First-principles data

With MACE-MPA-0 (machine-learned potential), we obtain for ordered Ta0.5Nb0.5C (P-6m2, No. 187) a cell volume per atom of 12 Å3/atom.